First-principles data

| Compound | System | Method | Remark | Initial-state In 1s binding-energy shift (relative to its element's mean in the defect-free film) [eV] | Initial-state In 1s binding-energy shift (relative to the same atom without the defect) [eV] |
|---|---|---|---|---|---|
| a-InGaZnO4 cooled at a rate of 270 × 10¹² K/s | In atom (with a share of the trapped electrons; neighbours O at 2.07, 2.19, 2.19, 2.23 and 2.41 Å; nearest metal In at 2.84 Å; 3.82 Å from the defect) at an O vacancy holding one H (charge -1; as H on metal; the missing O was bonded to 2 In and 1 Zn; nearest metals In at 1.9 Å, In at 2.0 Å, In at 2.6 Å, Ga at 3.2 Å and Ga at 3.3 Å) | r2SCAN | not checked against measurements; a learned potential made the glass; metals trap two of the electrons, and in HSE06 such forms are almost never as stable as charge +1; includes a lasting rearrangement of the glass; without the cell's charged background, about 0.2 eV higher per unit of positive charge; with the core hole its sign may differ | -0.23 | -0.13 |